Computed values

orthorhombic Ba2Pt2Au (space group Immm, no. 71)
functional: r2SCAN
calculated energy band gap: 0.0 eV

triclinic KNa3Ta4Si8O28 (space group P1, no. 1)
functional: HSE06
calculated lowest direct bandgap: 5.56 eV
calculated band gap including spin-orbit coupling: 5.44 eV

MgHfN2 (space group I41/amd)
functional: HSE06
calculated lowest direct bandgap: 1.78 eV

orthorhombic VSi2 (space group Ccce, no. 68), spin-orbit: if heavy
functional: linear response in r²SCAN
λep: 0.38

rhombohedral Co2AuO4H (space group R-3m, no. 166)
functional: r²SCAN+U
incompressibility: 222 GPa

tetragonal ScHf2ZrOs4 (space group I4/mmm, no. 139), spin-orbit: if heavy
functional: Ziman's formula (on r²SCAN's electron-phonon coupling, with PBEsol's spin-orbit correction)
d ln ρe-ph/dT at T = 300 K (r2SCAN, SOC-corrected where applicable): 0.362 % per K

rhombohedral GaSiPSe (space group R3m, no. 160)
functional: r²SCAN+rVV10
average volume per atom: 22 Å³ per atom

orthorhombic Ag3Au3In (space group Imm2, no. 44)
functional: r2SCAN
net magnetic moment μ: 0.0 μ_B/atom

orthorhombic TiNb5SnTe (space group Fmmm, no. 69)
functional: r²SCAN+rVV10
remark: the magnetic order is undecided
max. atomic moment: 0.19 μB
net magnetization: 0.00 T
magnitude of the spin polarisation P at the Fermi energy: 0.00 %
energy of the lowest non-ferromagnetic order relative to the ferromagnetic state: -1 meV per magnetic atom

tetragonal Nd2Dy2Bi2O8BrCl (space group P4mm, no. 99)
functional: r2SCAN
theoretical density: 7.49 g/cm3
energy relative to competing phases: 42 meV per atom

tetragonal CoTe(001) slab (space group P4/nmm, no. 129)
functional: r2SCAN
surface energy: 0.1 J m-2

orthorhombic Zn3Sn2P4Te(011) slab (space group F222, no. 22)
functional: r²SCAN+rVV10
surface energy: 0.8 J m-2

rhombohedral La2YMg2 (space group R-3m, no. 166)
functional: r2SCAN
enthalpy of formation: -0.1 eV per atom

triclinic (NO)(B2F7) (space group P1, no. 1)
functional: r²SCAN+rVV10
theoretical density: 2.32 g/cm3
energy relative to competing phases: 8 meV per atom
crystal binding energy relative to isolated atoms: 4.81 eV per atom

tetragonal PdGa2Te4(111) slab (space group I4/m, no. 87)
functional: r2SCAN
remark: may be polar
surface energy: 0.4 J m-2

rhombohedral SnSiF6 (space group R-3m, no. 166)
functional: G₀W₀@r²SCAN, before the exciton
calculated G0W0 band gap without excitonic effects: 8.42 eV